Computed values

Ca4PSbO (I4mm), (001) in-plane biaxial strain of +0.8% by PBE+D3(BJ) => electron effective mass m* 0.23 m₀
Sn2OH2 (C2/m) by rev-vdW-DF2 => electron effective mass m* 0.69 m₀
Ba2TiSnO6 (Fm-3m) by mBJ => electron effective mass m* 0.46 m₀
rutile TiO2 (P42/mnm), +1.5% shear strain between [001] and [100] by r2SCAN (remark: doubtful) => electron effective mass m* 0.87 m₀; vs experiment: unstrained TiO2 (anatase, I41/amd): electron mass = 1 m_e (single crystal)
LiBiBr4, sheet by LDA+SOC => electron effective mass m* 0.47 m₀
Ag2GaAlO4 (C2/m) by PBE+D3(BJ) => electron effective mass m* 0.25 m₀
berlinite (AlPO4) (P3121) by r2SCAN => electron effective mass m* 0.50 m₀
Ca2AuN (Fm-3m), at 7.5 GPa by r2SCAN => electron effective mass m* 0.15 m₀
SrCaTi2O6 (Cmmm), lattice parameters set to SrCaZr2O6 values by PBE => electron effective mass m* 0.68 m₀
KScSiO4 (P63) by PBEsol => electron effective mass m* 0.54 m₀
Li4YTaO6 (C2), uniaxial strain ∥ [100]: +2.4% by PBE => electron effective mass m* 0.86 m₀
Zr2N2S (P63/mmc), applied [1-100]–[11-20] shear of +0.75% by r2SCAN => electron effective mass m* 0.43 m₀
PbS, sheet by r2SCAN => electron effective mass m* 0.17 m₀
Y2ScInN4 (R3m), (0001) in-plane biaxial strain of -3% by PBE => electron effective mass m* 0.36 m₀
Ga3AlO6 (Cm), uniaxial strain ∥ [001]: +1.5% by PBEsol => electron effective mass m* 0.25 m₀
lanthanum scandate (P3m1) by LDA => electron effective mass m* 1.01 m₀